At the transition-state theory on r²SCAN+rVV10 (no better than guessing on published processes) level, the initial uptake of tetrakis(dimethylamido)hafnium after the inhibitor chlorotrimethylsilane (100 Pa; a full layer wherever it stays) on bare W(110) versus amorphous Si3N4 with 4.3 NH2 and 4.3 NH per nm² (precursor at 10 Pa) (remark: this method missed its lab check on sticking probabilities; first steps on ideal surfaces, not a film's selectivity; one patch of a glass that a learned potential made; the slab has a lower form; this approach missed its lab check on selectivity; uptake on W(110) may be too high) shows a log10 of the uptake rate on W(110) over that on Si3N4 (150 °C) of -8.6, a log10 of the uptake rate on W(110) over that on Si3N4 (250 °C) of -7.3 and a log10 of the uptake rate on W(110) over that on Si3N4 (350 °C) of -6.2.